DFT results

calcium disilicide in Pnma by optB88-vdW → calculated min. direct gap 0.583 eV
SnCSi2O8 in P3m1, P = 6 GPa by HSE06@PBE → calculated min. direct gap 5.106 eV